Calculated properties

a free-standing (-111) film of 6 cation layers cut from monoclinic (P21/c) HfO2, bare, doped with 1 La for Hf and 1 F for O per 44 Å² cell, dopants in the middle layers by r2SCAN+rVV10 (remark: not checked against measurements) → mean effective coordination number of La 6.8, mean bond length of La 2.344 Å, mean Bader charge of La 2.15 e, mean number of cations bound to F 3, mean bond length of F 2.230 Å, mean Bader charge of F -0.78 e